Calculated properties

TlSO3Cl [R-3m, rhombohedral] was studied in r2SCAN shifted to the HSE06 gap, where its refractive index at long wavelengths equals 1.84, its electronic permittivity equals 3.37, its refractive index at 589 nm equals 1.87, its birefringence at long wavelengths equals 0.112, its birefringence at 589 nm equals 0.130 and its Abbe number equals 33.
Fe2SrBa3O9 [P-3m1, trigonal] was studied in r2SCAN+U shifted to the HSE06 gap, where its refractive index at long wavelengths equals 2.70, its electronic permittivity equals 7.30, its refractive index at 589 nm equals 4.25, its birefringence at long wavelengths equals 0.023, its birefringence at 589 nm equals 0.035 and its onset of direct absorption at 1 per μm equals 1.68 eV.